Calculated properties

formula & theory & remark & result \\
\hline
cubic Sr3SnO(111)/hexagonal MoTe2(0001) & r2SCAN+rVV10 & this method failed a lab check: work of separation & work per unit area to separate the interface into two free surfaces 0.90 J m⁻² \\
P-3m1 BaMg2P2(10-11) on P-4m2 AlInAs2(100) [zincblende (110)] & r2SCAN+rVV10 & - & work per unit area to separate the interface into two free surfaces 0.57 J m⁻²; minimum atom–atom distance between film and substrate 2.49 Å; interface dipole barrier -1.80 eV \\
YScO3/La0.5Y0.5ScO3 on YScO3(001) & a dielectric-dependent hybrid + SOC & this method failed a lab check: barrier for electrons & conduction band offset of La0.5Y0.5ScO3 with respect to YScO3 -0.322 eV \\
a-HfSiO4–Hf interface & r2SCAN & a learned potential made the glass; this method failed a lab check: effective work function on HfO₂ & gate electrode EWF 3.841 eV \\